Simulation summary

HSE06 (partly with r2SCAN force constants) + T-matrix and Boltzmann transport predicts that a P-for-O substitution (PO) in ZnInGaO4 (indium gallium zinc oxide) (R3m) (1 × 10²⁰ cm⁻³ defects of charge -1 on oxygen sites surrounded by 3 Ga and 1 Zn, ordered structural model, phonon scattering by carriers ignored, mean over crystal directions) (remark: the same calculation in r2SCAN missed its lab check on dopants that give free carriers; the defect's scattering is probably a little low; the real, disordered material conducts heat much less well; probably a little high, from the phonon mesh) has a κ_L reduction at 300 K of 34 % and a thermal resistivity increment ΔW (300 K) of 20 m K/kW.